Calculated properties

amorphous InGaZnO$_{4}$ surface with 6.9 OH groups per nm², band of the bend of OH bonded to Ga and In (the highest in wavenumber of 3 such; one mode per cell) at the reacting site before the step O-H* + AlMe3 → O-AlMe2* + CH4, in-plane cell area of 1.2 nm²; r2SCAN+rVV10 (remark: not checked against measurements; one small patch, and a learned potential made the glass); infrared intensity (per cell, field normal to the surface): 8.2 km/mol
α-cristobalite SiO2(101) with 4.9 single silanols per nm², band of the O-H stretch of weakly hydrogen-bonded OH bonded to Si (the higher in wavenumber of 2 such; one mode per cell) at the reacting site before the step O-HfI3* + NH3 → O-HfI2(NH2)* + HI (earlier: HfI4 binds at O-H and loses I as HI), 1.6 nm² cell; PBEsol (remark: not checked against measurements; rough, from few k-points); infrared intensity (per cell, summed over both in-plane directions): 450 km/mol
hydroxylated ($\bar{1}$11)-oriented monoclinic HfO$_{2}$ surface with 2.3 × 10¹⁴ terminal and 2.3 × 10¹⁴ bridging OH per cm², band of the rock of CH2 bonded to C and Ga (3 modes per cell) at the reacting site after the step O-H* + GaEt3 → O-GaEt2* + C2H6, in-plane cell area of 1.3 nm²; PBEsol (remark: not checked against measurements; the product may have lower forms; rough, from few k-points); infrared intensity (per cell, summed over both in-plane directions): 290 km/mol
adsorbate-free Ru(0001), band of the symmetric Ru-Ti stretch of Ti bonded to two Cl and four Ru (mixed with the symmetric Ti-Cl stretch of Cl bonded to Ru and Ti; one mode per cell) at the reacting site before the step TiCl2* → TiCl* + Cl* (earlier: TiCl4 dissociates at its bond to Cl, then the fragment gives Cl to the face), in-plane cell area of 1.0 nm²; rev-vdW-DF2 (remark: not checked against measurements); infrared intensity (per cell, field normal to the surface): 9.5 km/mol
β-Si$_{3}$N$_{4}$(0001) with 6.0 OH/nm² and 6.0 NH/nm², band of the O-H stretch of hydrogen-bonded OH bonded to Si (one mode per cell) at the reacting site after the step O-H* + HfCl4 → O-HfCl3* + HCl, in-plane cell area of 1.5 nm²; HSE06-D3(BJ) (remark: not checked against measurements; the product may have lower forms); infrared intensity (per cell, field normal to the surface): 0.5 km/mol
bare Rh(111), band of the wag of CH2 bonded to C and Rh (mixed with the rock of CH3 bonded to C; one mode per cell) at the reacting site after the step ZnEt2 → ZnEt* + Et*, 1.0 nm² cell; PBEsol (remark: not checked against measurements; the product may have lower forms); infrared intensity (per cell, field normal to the surface): 0.4 km/mol
4H-SiC(0001) with 1 ML of H atop the surface Si atoms, band of the torsion of CH3 bonded to N (mixed with the skeletal bend at Hf bonded to three N and Si; rock of CH3 bonded to N; 4 modes per cell) at the reacting site after the step Si-H* + Hf(NMe2)4 → Si-Hf(NMe2)3* + HNMe2, in-plane cell area of 1.0 nm²; PBEsol (remark: not checked against measurements; the product may have lower forms; rough, from few k-points); infrared intensity (per cell, summed over both in-plane directions): 22 km/mol
otherwise H-covered Si(110), band of the Si-N stretch of NH2 bonded to Si (one mode per cell) at the reacting site after the step NH3(g) → NH2* + H* (at two bonded surface atoms (bare Si and bare Si)), 1.3 nm² cell; PBEsol (remark: not checked against measurements; the product may have lower forms; rough, from few k-points); infrared intensity (per cell, summed over both in-plane directions): 52 km/mol
adsorbate-free Ir(111), band of the bend of CH bonded to two C and Pt (the 3rd highest in wavenumber of 4 such; one mode per cell) at the reacting site after the step Pt(MeCp)Me3 → C9H15Pt* + H* (Pt(MeCp)Me3 dissociates at a C-H bond of the ring's methyl), in-plane cell area of 1.0 nm²; rev-vdW-DF2 (remark: not checked against measurements; the product may have lower forms); infrared intensity (per cell, field normal to the surface): 0.0 km/mol
zinc-blende ZnS(110), with one H2S for each top Zn, a third of them split into SH and H, band of the free S-H stretch of weakly hydrogen-bonded SH2 bonded to Zn (one mode per cell) at the reacting site after the step S-H* + HfCl4 → S-HfCl3* + HCl, 1.2 nm² cell; rev-vdW-DF2 (remark: not checked against measurements; the product may have lower forms); infrared intensity (per cell, field normal to the surface): 0.1 km/mol
bare Cu(111), band of the rock of CH3 bonded to Si (the 3rd highest in wavenumber of 3 such; one mode per cell) at the reacting site after the step SiMe3(NMe2) → SiMe3* + NMe2*, 0.9 nm² cell; PBEsol (remark: not checked against measurements; the product may have lower forms); infrared intensity (per cell, field normal to the surface): 0.0 km/mol
adsorbate-free Al(111), band of the bend of CH bonded to two C and Ru (mixed with the C-C stretch of CH bonded to two C and Ru; the highest in wavenumber of 6 such; 2 modes per cell) at the reacting site after the step RuCp2 → Ru(C5H5)* + C5H5*, in-plane cell area of 1.1 nm²; r2SCAN+rVV10 (remark: not checked against measurements; the product may have lower forms); infrared intensity (per cell, field normal to the surface): 0.0 km/mol
clean Ge(001)-(2×1) surface, band of the antisymmetric deformation of CH3 bonded to Si (2 modes per cell) at the reacting site after the step SiH3CH3(g) → SiH2CH3* + H* (at the two atoms of one dimer (bare Ge and bare Ge)), in-plane cell area of 2.6 nm²; PBEsol (remark: not checked against measurements; the product may have lower forms; rough, from few k-points); infrared intensity (per cell, summed over both in-plane directions): 40 km/mol
bare (0001) surface of hexagonal La$_{2}$O$_{3}$, band of the symmetric C-H stretch of CH3 bonded to N (one mode per cell) at the reacting site after the step SiMe3(NMe2) → SiMe3* + NMe2*, in-plane cell area of 1.2 nm²; r2SCAN+rVV10 (remark: not checked against measurements; the product may have lower forms); infrared intensity (per cell, field normal to the surface): 24 km/mol
hydroxylated alpha-Al$_{2}$O$_{3}$ (0001) carrying 15.3 × 10¹⁴ bridging OH/cm², band of the symmetric Al-O stretch of OH bonded to two Al and Hf (mixed with the symmetric Hf-O stretch of OH bonded to Hf; one mode per cell) at the reacting site before the step O-H* + O-Hf(OH)3* → (O)2Hf(OH)2* + H2O (earlier: HfCl4 binds at O-H and loses Cl as HCl, then H2O replaces the grafted group's Cl with OH, releasing HCl (three times)), in-plane cell area of 1.4 nm²; rev-vdW-DF2 (remark: not checked against measurements; less sure, as it couples to atoms that were held); infrared intensity (per cell, field normal to the surface): 0.4 km/mol
H-terminated diamond(111) (one H per surface C atom), band of the rock of CH3 bonded to N (mixed with the antisymmetric Hf-N stretch of N bonded to two C and Hf; the 4th highest in wavenumber of 4 such; 3 modes per cell) at the reacting site after the step C-H* + Hf(NMe2)4 → C-Hf(NMe2)3* + HNMe2, in-plane cell area of 0.9 nm²; PBEsol (remark: not checked against measurements; the product may have lower forms; rough, from few k-points); infrared intensity (per cell, summed over both in-plane directions): 120 km/mol
(2×1)-reconstructed Si$_{0.5}$Ge$_{0.5}$(100) surface with each dimer atom capped by a single H, band of the symmetric C-H stretch of CH3 bonded to C (3 modes per cell) at the reacting site after the step Si-H* + Hf(NEtMe)4 → Si-Hf(NEtMe)3* + HNEtMe, in-plane cell area of 1.2 nm²; r2SCAN+rVV10 (remark: not checked against measurements; one random arrangement of the alloy; the product may have lower forms); infrared intensity (per cell, field normal to the surface): 16 km/mol